compound  symmetry  method  volume per atom [Å³/atom]
Cr2HfO8  P-3m1  r²SCAN+rVV10  14
Sn2AsTe  R-3m  r²SCAN+rVV10  29
B₂BaC₂  #127  DFT (PBEsol)  13
HI₂Na₃  #62  r²SCAN+rVV10  27
Pt₉Sn₂Ta  #164  DFT (r2SCAN)  16
InS₃Zr₂  #187  DFT (r2SCAN)  21
B₆Co₁₂GaInNaNi₈  #216  DFT (r2SCAN)  10
O₄PoSiY₂  #57  DFT (r2SCAN)  15